Si: the Si(001) surface with 2 O and 4 H added, and 2 Si removed, structure ef62c2 was studied in PBEsol, where its total energy change from the initial state equals -5.37 eV. Within PBEsol, HfO2: monoclinic HfO2 with 2 N added and 1 O removed, in charge state −2, structure 0c79f7 is found to have a total energy change from the initial state of -1.53 eV.